Calculated properties

Au(100)/Ga$_2$Te$_5$(121); r2SCAN+rVV10; closest atomic contact across the interface 2.53 Å; interfacial dipole shift 0.177 eV
ZnO(11$\bar{2}$0)/ZnSnF$_6$(01$\bar{1}$2); r2SCAN+rVV10 with HSE06 band edges; E$_v$(film) - E$_v$(substrate) 2.21 eV; E$_c$(film) - E$_c$(substrate) -1.59 eV